Computed values

With HSE06 on r²SCAN geometries, we obtain for an In atom (bonded to 4 O; to 5 O without the defect; 2.79 Å from the defect) at an O vacancy (charge +2; the missing O was bonded to 3 In and 1 Zn; nearest metals Zn at 2.1 Å, In at 2.2 Å, In at 2.8 Å, In at 2.9 Å and Ga at 3.1 Å) in amorphous InGaZnO_x (In/Ga/Zn molar ratio 2/1/1) (remark: such values missed their lab check, which had only other elements; a learned potential made the glass; includes a lasting rearrangement of the glass) a quadrupole coupling C_Q of ¹¹⁵In of 208 MHz.

With r2SCAN, we obtain for an O atom (bonded to 1 In and 2 Ga; 2.95 Å from the defect) at an O vacancy holding one H (charge -1; as H on metal; the missing O was bonded to 3 In and 1 Ga; nearest metals Ga at 2.3 Å, In at 2.3 Å, In at 2.4 Å, In at 2.5 Å and Zn at 3.1 Å) in amorphous In-Ga-Zn oxide (In:Ga:Zn = 1:2:1) (remark: such values missed their lab check; a learned potential made the glass; it may ionize in a larger cell; metals trap two of the electrons, and in HSE06 such forms are almost never as stable as charge +1; includes a lasting rearrangement of the glass) a quadrupole coupling C_Q of ¹⁷O of 5.07 MHz and a field-gradient asymmetry η of 0.42.